Calculations on a threefold-coordinated Si defect (bonded to three Si) to which H is added, near the interface of HfSiO4 on (001)-oriented Si (interface 2 (lower Si(001) face in contact with HfSiO4), 0.6 Å into the Si) with r²SCAN (remark: one site in one model; shallow levels aren't counted; a lower structure may be missing) yield a q for all E_F within the Si band gap of 0.00 e. With r2SCAN+rVV10, we obtain for the reaction N(surface) + 3 HF(g) → 3 F(surface) + NH3(g) on GaN(0001), with three F for every four top Ga atoms, after replacing 5.7 N per nm² by 3 F each (surface area of 1.05 nm² per cell) (remark: not checked against measurements; a rebuilt layer, which a real surface needn't reach; the polar slab has an unscreened field) a mean reaction energy between zero coverage and this coverage of -2.64 eV and a mean reaction energy between 3.8 nm⁻² and this coverage of -2.01 eV. Calculations on an In atom (bonded to 6 O at 2.09 to 2.30 Å) in amorphous In-Zn oxide (In:Zn = 2:1) (defect-free, quenched sample 6) with r²SCAN (remark: such values missed their lab check, which had only other elements; a learned potential made the glass) yield a ¹¹⁵In quadrupolar coupling constant C_Q of -135 MHz and a quadrupolar asymmetry parameter η_Q of 0.39. With RPBE on rescaled r2SCAN geometries, we obtain for a free-standing 0.74 nm thick (111) film of Mo3Si (Pm-3n) (11 atomic layers, both faces Si-terminated, 300 K, current along [10-1]) (remark: not checked against measurements) a G_ball/W (ΔE_F = -0.2 eV) of 3.67 G₀/nm, a G_ball/W (ΔE_F = -0.1 eV) of 3.21 G₀/nm, a G_ball/W (ΔE_F = +0.1 eV) of 1.93 G₀/nm and a G_ball/W (ΔE_F = +0.2 eV) of 1.99 G₀/nm. Calculations on the reaction Hf(cyclo[CCHCHCHCH])Cp(NH)* → HfCp(NH)* + cyclo[CCHCHCHCH]* on Hf/N-terminated HfN(100) with optB88-vdW//rev-vdW-DF2 (remark: the same calculation in rev-vdW-DF2 missed its lab check) yield an activation energy from the adsorbed reactant of 1.17 eV. Calculations on layered hexagonal (held flat) AlN with Fe on 4.17% of the cation sites (stress-free, one quasi-random Al46Fe2N48 cell) with LDA (remark: not checked against measurements) yield an energy above the wurtzite phase of 165.4 meV per formula unit. Calculations on the Hf_Al-Hf_Al complex in alpha-alumina (R-3c, no. 167) (charge 0, spin 1, about Ci symmetry, nucleus: Al with 6 O at 1.84 to 1.99 Å, 3.27 Å from the atom with the most spin, mean of 2 alike) with HSE (remark: the ground state is unsure; the isotropic part lacks core polarization) yield a ²⁷Al principal hyperfine constant A_ii (smallest in magnitude) of 12.4 MHz, an intermediate-magnitude principal value of the ²⁷Al hyperfine tensor of 12.6 MHz and a principal ²⁷Al hyperfine coupling of largest magnitude of 13.9 MHz. With ωB97X-D3(BJ), we obtain for the reactant-side complex (gas-phase ligand exchange, TiHCl3 + AlH3 → TiH2Cl2 + AlH2Cl) (singlet state) a Ti–Cl distance (bond broken in the reaction) of 2.19 Å, a MBO of the Ti–Cl bond that breaks in the reaction of 1.18, an Al–H distance (bond broken in the reaction) of 1.66 Å, a MBO of the Al–H bond that breaks in the reaction of 0.59, a Ti-H bond distance (bond that forms during the reaction) of 1.93 Å and a Mayer bond order (MBO) of the Ti–H bond created during the reaction of 0.36. With r²SCAN, we obtain for an O atom (bonded to 1 In, 1 Ga and 1 Zn; 2.93 Å from the defect) at an O vacancy with one H 3.2 Å away (charge -1; as H on metal; the missing O was bonded to 3 In and 1 Ga; the metals nearest to the vacant site are Zn at 1.4 Å, In at 1.8 Å, In at 2.3 Å, Ga at 3.0 Å and Ga at 3.5 Å) in InGaZnO4 in a low-density amorphous state at 5.53 g/cm³ (remark: such values missed their lab check; a learned potential made the glass; metals trap two of the electrons, and in HSE06 such forms are almost never as stable as charge +1; includes a lasting rearrangement of the glass) a ¹⁷O NMR quadrupolar coupling parameter C_Q of 4.53 MHz and a quadrupolar asymmetry parameter η_Q of 0.50. Calculations on a Si dangling bond (backed by two Si and one Ge, a centre of the Pb family) near the interface of SiO2 on fully strained Si0.5Ge0.5(001) (a_∥ = a_Si) (0.9 Å into the Si0.5Ge0.5 from interface 1, total charge 0, reaction: Si-H + H′2 → Si-H′ + HH′) with r²SCAN (remark: one path at one site in one model; the products have a lower arrangement; the same calculation in HSE06 missed its lab check) yield an energy of the transition state relative to the final state of 2.39 eV and a reaction energy of 0.09 eV. With HSE, we obtain for N on C's site next to Sn on C's site in C (Fd-3m) (in its lowest form at each charge) a relaxation volume in charge state +1 with the Fermi level at the valence band maximum of 15.9 Å³, a defect relaxation volume in charge state +1 at E_F = E_CBM of 16.8 Å³, a strain derivative of the defect formation energy, dE_f/dε, for biaxial tension in the (001) plane, q = +1, E_F at the VBM of -823 meV/%, a strain derivative of the defect formation energy for uniaxial stress along [110] (tensile strain positive), charge state +1, E_F at the VBM, minimum over defect orientations of -422 meV/% and a max ∂E_form/∂ε for [110] uniaxial stress, tension positive, maximum taken over orientations, charge state q = +1, ε_F = VBM of -393 meV/%. Calculations on MoF5I + HI → MoF4I2 + HF (gas-phase protonolysis) with ωB97M-V//ωB97X-D3(BJ) yield a quantum tunnelling correction factor at 100 °C from the Eckart model for the highest transition state of 1.5, a quantum tunnelling correction factor at 200 °C from the Eckart model for the highest transition state of 1.3, a quantum tunnelling correction factor at 300 °C from the Eckart model for the highest transition state of 1.2 and a quantum tunnelling correction factor at 400 °C from the Eckart model for the highest transition state of 1.1. With r2SCAN+rVV10//rev-vdW-DF2, we obtain for SiHCl3* → SiCl3* + H* over RuSi(110) in the CsCl structure type, Ru/Si-terminated, carrying 2.1 TMM/nm² (0.97 nm² cell, tmm: trimethylenemethane) (remark: the same calculation in rev-vdW-DF2 missed its lab check on clean surfaces' barriers; a lower path may have been missed; any barrier to entering the layer is left out) a transition-state energy relative to the gas-phase reactant of -0.44 eV. Calculations on gaseous Ru(acac)2(cod)⁻ (doublet, anion of: bis(acetylacetonato)(1,5-cyclooctadiene)ruthenium) with ωB97X-D3(BJ) yield a smallest O-Ru-cod angle of 108 degrees and a largest O-Ru-cod angle of 135 degrees. With HSE, we obtain for copper substituting for indium near the interface of amorphous HfO2 on amorphous In3GaZn2O8 (layer: amorphous In3GaZn2O8, distance from interface 2: 0.6 Å, bonded atoms: 6 O) (remark: one site in one model; shallow levels aren't counted; includes a wider rearrangement of the stack; a broken-symmetry spin state) a stable charge state at the VBM of amorphous In3GaZn2O8 of 2 e and a stable charge q with the Fermi energy at the amorphous In3GaZn2O8 conduction-band edge of -1 e. Calculations on an O atom (bonded to 1 In and 3 Zn; 3.20 Å from the defect) at interstitial H (charge -1; as a hydroxyl; nearest metals Zn at 2.4 Å, Zn at 2.4 Å, Zn at 2.4 Å, Zn at 2.6 Å and Zn at 2.7 Å) in amorphous In-Zn oxide (In:Zn = 1:5) with HSE06 on r2SCAN geometries (remark: such values missed their lab check; a learned potential made the glass; metals trap two of the electrons, and in HSE06 such forms are almost never as stable as charge +1; includes a lasting rearrangement of the glass) yield a ¹⁷O NMR quadrupolar coupling parameter C_Q of 1.90 MHz. Calculations on Y on Al's site next to Zr on Al's site in wurtzite AlN (P63mc) (charge -1, spin 1, about Cs symmetry, nucleus: Al with 4 N at 1.86 to 1.94 Å, 3.31 Å from the atom with the most spin) with DD-PBE0 on HSE06 geometries (remark: sensitive to the k-mesh; the isotropic part lacks core polarization) yield a ²⁷Al isotropic hyperfine coupling constant of 4.72 MHz and a ²⁷Al anisotropic hyperfine constant b (A∥ = a + 2b) of 0.32 MHz. With ωB97M-V/C-PCM//B3LYP-D4, we obtain for the reaction SiF3-SiH2SiH3 + HF2⁻ (Si-Si cleavage, aqueous, Si cluster model) (with 3 extra explicit water molecules and 1 M etchant, via an associative route) (remark: this method missed its lab check) a Gibbs free energy of activation ΔG‡ at 25 °C for the greatest climb from the reactants or any previously reached minimum of 58.8 kJ/mol and a log10(k_Eyring/s⁻¹) per bond at 25 °C with 1 mol/L etchant of 2.5. With PBEsol on r2SCAN geometries, we obtain for Ga migration by the vacancy mechanism in NbSi2 (P6222) (on Si's site, paired with a vacancy of Si) (remark: not checked against measurements) a solute–vacancy binding energy (positive = attractive) of 0.04 eV. With B2GP-PLYP-D3(BJ)//ωB97X-D3(BJ), we obtain for the gas-phase dissociation MoF5(hmds) → MoF4(hmds) + F (hmds: bis(trimethylsilyl)amido) (remark: not checked against measurements) a BDE at 0 K of 3.44 eV. With B3LYP-D4/C-PCM with 12 explicit outer waters, we obtain for aqueous [CaBr(H2O)6]⁺ (capped octahedral, singlet) (remark: a species may have a lower form) an av. Ca–Br bond distance of 3.283 Å, a mean Ca–O(water) bond distance of 2.434 Å, a number of H-bonds donated to outer-shell waters of 9 and a number of H-bonds accepted by the solute from the outer waters of 7. With RPBE on r2SCAN+rVV10 geometries, we obtain for single Nb atom on suspended single-layer 1T-SnS2 with one V_S in the top face (remark: not checked against measurements; may not be converged) a ΔE‡ for passage through the sheet from the most stable site of 2.77 eV. With r²SCAN, we obtain for an O atom (bonded to 3 Ga; 3.11 Å from the defect) at interstitial H (charge -1; as a hydroxyl; nearest metals Ga at 2.4 Å, Ga at 2.6 Å, Ga at 2.7 Å, Zn at 3.0 Å and Ga at 3.2 Å) in amorphous Ga-Zn-O with Ga:Zn = 5:1 (remark: not checked against measurements; a learned potential made the glass; metals trap two of the electrons; without the cell's charged background, about 0.2 eV higher per unit of positive charge; with the core hole its sign may differ) an initial-state chemical shift of the O 1s binding energy from its mean in the defect-free film of -0.16 eV and an O 1s binding energy shift without final-state effects, relative to the same atom in the absence of the defect of -0.12 eV. With r2SCAN+rVV10//rev-vdW-DF2, we obtain for Al(CH3)3 on the Al-terminated (100) surface of RuAl precovered with 14.9 F/nm² (in-plane cell area 1.07 nm²) (remark: the same calculation in rev-vdW-DF2 missed its lab check on clean surfaces; the surface itself rearranges; it binds differently on the clean surface) an E_ads − E_ads(clean surface), positive if weaker of 0.86 eV. With r2SCAN on r2SCAN+rVV10 geometries, we obtain for a Cl atom (in Cl3Ti; bonded to Ti, and to La of the surface; accepting 2 H bonds from O; one of 2 alike) of the adsorbed product of the step O-H* + TiCl4 → O-TiCl3* + HCl on hydroxylated hexagonal La2O3(0001), with 10.0 OH per nm² (coverage 0.83 per nm²) (remark: one of several forms of this termination; the surface is metastable, as it has a lower form; the product may have lower forms) an atoms-in-molecules (AIM) charge on Cl in the ground state of -0.70 e and an initial-state Cl 2p3/2 CLS range over like atoms (max − min) of 0.17 eV. Calculations on the reaction SiH3Cl* → SiH3* + Cl* on Si-terminated NiSi2(111) precovered with 7.8 CO per nm² (in-plane cell area 1.15 nm²) with harmonic transition-state theory on r2SCAN+rVV10//rev-vdW-DF2 (remark: the same calculation in rev-vdW-DF2 missed its lab check on clean surfaces' barriers; the surface itself rearranges; the layer rearranges into a lower form than its reference; an adsorbed state may be short-lived; the layer has a lower arrangement that the search missed; counts from the reactant's rearranged layer; the top may be too high, as its layer is in a higher form than the reactant's; the layer is metastable) yield a log10 of the forward rate constant in s⁻¹ at 200 °C of -2.2, a log10 of the forward rate constant in s⁻¹ at 300 °C of 0.2 and a log10 of the forward rate constant in s⁻¹ at 400 °C of 1.9. Calculations on the reaction cyclo[CCCH2CH2CCCH2CH]* + O* → cyclo[CCCH2CH2CCCHCH]* + OH* on Ir(100) with rev-vdW-DF2 yield a length of the breaking C-H bond in the transition state of 1.45 Å, a r(H···O) of the newly forming bond in the transition structure of 1.20 Å, an absolute value of the transition-state imaginary frequency, frozen slab of 1375 1/cm, a net Bader charge of the adsorbate at the transition state of -1.22 e and a ZPE(TS) − ZPE(reactant state) of -0.18 eV. With GGA-PBEsol, we obtain for cation-codoped polar orthorhombic HfO2 containing Ca (3.12% of cation sites) and Ta (6.25% of cation sites) (zero stress, single Hf29Ta2CaO64 SQS, single domain, axis 1 ∥ long axis, axis 3 ∥ P (fluorite reference)) (remark: not checked against measurements) a second-order elastic constant C44 of 89 GPa, a second-order elastic constant C55 of 90 GPa and a second-order elastic constant C66 of 131 GPa. Calculations on a Cl atom (in Cl3Si; bonded to Si; one of 3 alike) of the adsorbed product of the step O-H* + SiCl4 → O-SiCl3* + HCl on hydroxylated wurtzite ZnO(10-10) with 3.0 terminal OH, 3.0 bridging OH and 3.0 H2O per nm² (surface coverage 0.75 nm⁻²) with HSE06 ΔSCF on r2SCAN+rVV10 geometries (remark: its lab check passed, but had no case like this; the product may have lower forms) yield an E_B(Cl 2p3/2) (adsorbate-free surface E_vac = 0, calibrated to one experimental line) of 204.89 eV. Calculations on CH2C(C)CH2 adsorbed on Al-terminated Ni2Al3(10-11) with rev-vdW-DF2 yield a smallest bond length between C of the adsorbate and Al of the surface of 1.95 Å, a longest C-C bond length in the adsorbate of 1.46 Å and a length of the longest C-H bond within the adsorbed species of 1.10 Å. With DD-PBE0 on HSE06 geometries, we obtain for the S_N-C_B complex in zinc-blende boron nitride (charge +1, spin 1/2, about C3v symmetry, nucleus: N with 4 B at 1.54 to 1.56 Å, 3.68 Å from the atom with the most spin, mean of 3 alike) a ¹⁴N Fermi contact hyperfine constant of 5.27 MHz, a nitrogen-14 anisotropic hyperfine parameter (A∥ − a)/2 of 0.26 MHz, a C_Q(¹⁴N) of -0.14 MHz and a site spin magnetisation (Voronoi-cell integration) of 0.005 electrons. Calculations on an O atom (bonded to 1 Ga and 2 Zn at 1.81 to 1.93 Å) in amorphous Ga-Zn-O with Ga:Zn = 1:1 (quenched, defect-free, sample ID 3) with HSE06 on r2SCAN geometries (remark: such values missed their lab check; a learned potential made the glass; the sign means little, as η is near 1) yield a ¹⁷O NMR quadrupolar coupling parameter C_Q of 4.96 MHz.